{"formula": "Ba3Ga2", "sg": "C2/c", "xc": "r²SCAN", "closest Ga–Ga contact distance [Å]": 2.53, "first-neighbor distance r(Ba–Ga) [Å]": 3.41, "closest Ba–Ba contact distance [Å]": 3.63}
{"formula": "Y2ZnMnO6", "sg": "P21/c", "xc": "r²SCAN+U", "width of the fully spin-polarized energy window below the VBM [eV]": 0.03, "E_CBM(opposite spin) − E_CBM [eV]": 0.95}
{"formula": "BaPd4In2", "sg": "I4/mcm", "xc": "r²SCAN", "principal EFG component V_zz at the Ba site [×10²¹ V/m²]": 15.6, "EFG asymmetry (Ba)": 0.00, "magnitude of the Ba quadrupole coupling constant [MHz]": 89.1, "position of the highest-frequency peak in the barium NQR spectrum [MHz]": 44.6, "principal EFG component V_zz at the Pd site [×10²¹ V/m²]": 7.60, "EFG asymmetry (Pd)": 0.56}
{"formula": "Eu2Sn2O7", "sg": "Fd-3m", "xc": "r²SCAN", "number of electrons in occupied 5d states per Eu atom": 1.1, "centroid of the occupied Eu 5d PDOS (E_VBM = 0) [eV]": -2.76, "number of electrons in occupied 4f states per Eu atom": 6.2, "centroid of the occupied Eu 4f PDOS (E_VBM = 0) [eV]": -0.94, "number of electrons in occupied 5s states per Sn atom": 0.7, "centroid of the occupied Sn 5s PDOS (E_VBM = 0) [eV]": -6.38}